Computed values

With DFT (r2SCAN), we obtain for Sr2BiTaO6 (#12) a shear modulus of 53 GPa and a Young's modulus of 142 GPa. Calculations on AgZn2AlS4 (#82) with DFT (r2SCAN) yield a shear modulus of 28 GPa and a Young's modulus of 75 GPa. With DFT (r2SCAN), we obtain for Sr2InTaO6 (#14) a shear modulus of 80 GPa and a Young's modulus of 206 GPa. Calculations on Mg2PN3 (#36) with r²SCAN+rVV10 yield a shear modulus of 94 GPa and a Young's modulus of 237 GPa. Calculations on HoRu2Si2 (#139) with DFT (r2SCAN) yield a shear modulus of 87 GPa and a Young's modulus of 222 GPa. With DFT (r2SCAN), we obtain for Li2MnV(PO4)2 (#11) a shear modulus of 52 GPa and a Young's modulus of 132 GPa. With DFT (r2SCAN), we obtain for Ba2InOsO6 (Fm-3m) a shear modulus of 87 GPa and a Young's modulus of 220 GPa. Calculations on La2SnO5 (#14) with DFT (r2SCAN) yield a shear modulus of 48 GPa and a Young's modulus of 128 GPa. Calculations on Sr3Ni7N4 (#71) with DFT (r2SCAN) yield a shear modulus of 43 GPa and a Young's modulus of 113 GPa. Calculations on TiGeSi (#63) with DFT (r2SCAN) yield a shear modulus of 93 GPa and a Young's modulus of 223 GPa. Calculations on Ta2WOs (#225) with DFT (r2SCAN) yield a shear modulus of 145 GPa and a Young's modulus of 373 GPa. With r²SCAN+rVV10, we obtain for Ag2HgSe2 (#14) a shear modulus of 13 GPa and a Young's modulus of 37 GPa. With r²SCAN+U, we obtain for Na2LiMn(CO3)(PO4) (#1) a shear modulus of 27 GPa and a Young's modulus of 69 GPa. Calculations on La4Cu2O (#139) with DFT (r2SCAN) yield a shear modulus of 22 GPa and a Young's modulus of 60 GPa. Calculations on Cu2GeTeS2 (#9) with r²SCAN+rVV10 yield a shear modulus of 31 GPa and a Young's modulus of 82 GPa. Calculations on TiWCu (#129) with DFT-PBEsol yield a shear modulus of 92 GPa and a Young's modulus of 239 GPa. With r²SCAN+rVV10, we obtain for La5Sb4Te (#71) a shear modulus of 33 GPa and a Young's modulus of 84 GPa. With DFT-PBEsol, we obtain for TaV2C (#129) a shear modulus of 100 GPa and a Young's modulus of 263 GPa. Calculations on hcp Ni with DFT (r2SCAN) yield a shear modulus of 93 GPa and a Young's modulus of 243 GPa. As measured, Ni (fcc, Fm-3m) has a shear modulus of 79 GPa (polycrystal) and a Young's modulus of 210 GPa. With DFT (r2SCAN), we obtain for ordered Cd0.8Zn0.2S (#82) a shear modulus of 20 GPa and a Young's modulus of 54 GPa. Calculations on RbCdScTe3 (Cmcm) with r²SCAN+rVV10 yield a shear modulus of 15 GPa and a Young's modulus of 38 GPa. Calculations on Li2Pd2Ge (#166) with DFT (r2SCAN) yield a shear modulus of 43 GPa and a Young's modulus of 112 GPa. Calculations on NaCu3As2 (#12) with r²SCAN+rVV10 yield a shear modulus of 29 GPa and a Young's modulus of 78 GPa. Calculations on TbHTe (#187) with DFT (r2SCAN) yield a shear modulus of 57 GPa and a Young's modulus of 135 GPa.